Computed values

When acetic acid adsorbed on Si(100)-(2×1), with one H on each dimer atom (coverage 0.85 per nm², intact) is calculated with r2SCAN+rVV10 (remark: at best metastable, as a reacted form is lower in r2SCAN+rVV10), the shortest adsorbate-surface O(ads)···Si(surf) contact (non-bonded) is 3.16 Å, the largest change in C-O bond length on adsorption is -0.010 Å, the largest change in C-H bond length on adsorption is 0.006 Å and the largest adsorption-induced change in C-C bond length is -0.002 Å.
When benzaldehyde adsorbed on Si0.5Ge0.5(100)-(2×1), with one H on each dimer atom (coverage 0.82 per nm², intact) is calculated with r2SCAN+rVV10 (remark: one random arrangement of the alloy; at best metastable, as a reacted form is lower in r2SCAN+rVV10), the shortest adsorbate-surface O(ads)···Si(surf) contact (non-bonded) is 3.15 Å.